antiferrodistortive strontium titanium oxide, Re atom occupying a Ti lattice site, charge 0, spin 3/2, about C4h symmetry, nucleus: Ti with 6 O at 1.93 to 1.96 Å, 3.92 Å from the atom with the most spin, mean of 6 alike by HSE (remark: hardly checked against measurements for such a metal; some of the distortion may be the host's own; the orbital term is left out, and may be large) → axial component of the ⁴⁷Ti hyperfine tensor, (A∥ − a$_{iso}$)/2 -0.12 MHz